First-principles data

| formula | symmetry | system | theory | E_vac − E_CBM [eV] |
|---|---|---|---|---|
| ZnSr2O3(001) slab | C2/c, No. 15 | 11.8 Å film | PBEsol | 2.4 |
| ferropseudobrookite (iron dititanate) | - | (001) surface plane, 15.0 Å film | r²SCAN+rVV10 | 3.5 |